Calculated properties

With r²SCAN, we obtain for CoNiSe₄ (P2₁/c, monoclinic) a net magnetization of 0.17 μ_B/atom.
Calculations on Co₂Sb₂O₅ (P4₁2₁2, tetragonal) with r2SCAN+U+rVV10 yield a net magnetization of 0.00 μ_B/atom.
Calculations on NbTaAg₂Te₅ (P3m1, trigonal) with r2SCAN+rVV10 yield a net magnetization of 0.00 μ_B/atom.
With r²SCAN, we obtain for Sc₃Ge₂ (I4̄2d, tetragonal) (remark: the magnetic order is undecided) a net magnetization of 0.09 μ_B/atom.
Calculations on CoVScB₆ (Pbam, orthorhombic) with r²SCAN yield a net magnetization of 0.00 μ_B/atom.
With r²SCAN, we obtain for Mn₃TiSi₈B₄₈ (P1, triclinic) a net magnetization of 0.00 μ_B/atom.
Calculations on Ni₂CoZrP (F4̄3m, cubic) with r2SCAN+rVV10 yield a net magnetization of 0.30 μ_B/atom.
Calculations on FeCoNiCuSr₂N₄ (P4mm, tetragonal) with r²SCAN (remark: the magnetic order is undecided) yield a net magnetization of 0.54 μ_B/atom.